TlGa2(BO3)3 (Cc) was studied in r2SCAN+rVV10, where its average electron effective mass equals 0.58 m₀.
GaO2H2F (P-1) was studied in r2SCAN, where its average electron effective mass equals 0.42 m₀.
monoclinic GaInO3 was studied in HSE06 with spin-orbit coupling where it matters, over all directions, where its average electron effective mass equals 0.26 m₀.
Zn2Be8Se7S3 (P2) was studied in r2SCAN+rVV10, without spin-orbit coupling, over all directions, where its average electron effective mass equals 0.38 m₀.